Computed values

crystal, space group, case, theory, remark, result
V₂RuPt, Cmmm, -, OFR2, doubtful: it includes the strain energy of another functional's geometry, formation energy -0.43 eV atom⁻¹
CdI3, C2, "+2.4% biaxial strain in the (100) plane, other dimensions held", DD-r2SCANH, -, onset of the high-absorption region (α ≥ 10/μm) 3.872 eV; optical reflectivity at a wavelength of 589 nm 12.45 %; real refractive index (589 nm) 2.090; extinction coefficient at 589 nm 0.000; real refractive index (193 nm) 1.805; extinction coefficient at 193 nm 0.855
ZnGaF₅, Immm, +3% strain applied along the [100] axis, PBEsol+D3(BJ), -, electron effective mass 0.42 mₑ
Nb₂MoS₂Se₄, P3m1, +1.2% strain applied along the [112̄0] axis, rev-vdW-DF2, -, avg. transverse strain εT -0.277 %
Ni₃Pt₄Cu, P4/mmm, at 2.5 GPa, HSE06, -, computed electronic band gap 0.00 eV
Au₆Si, P4/mmm, -, AM05, -, computed electronic band gap 0.00 eV
KUCuS₃, Cmcm, +1% strain applied along the [001] axis, HSE06, -, magnetic moment 0.33 μB per atom
SiMnSe₄, C2/m, -, SevenNet-0 (machine-learned potential), doubtful: it includes the strain energy of another functional's geometry, formation energy -0.32 eV atom⁻¹
Nb3B4, Immm, -, r2SCAN, -, density of states within about 0.2 eV of the Fermi energy 0.279 states/eV per atom; shear modulus (VRH average) 215.0 GPa; Hill Young's modulus EH 514.8 GPa; Poisson's ratio (Voigt–Reuss–Hill average) 0.197; polycrystalline longitudinal sound velocity 8.833 km s⁻¹; polycrystalline transverse sound velocity 5.426 km s⁻¹
SrHfTeO₆, P312, -, QSGW, -, computed direct band gap 6.602 eV
Nb₂V₂Si₃, C2/m, -, SCAN+rVV10, -, density of states within about 0.2 eV of the Fermi energy 0.609 states/eV per atom
PbCdSe₂, P3m1, at 4 GPa, LDA, -, hole effective mass (harmonic mean over directions) 0.809 mₑ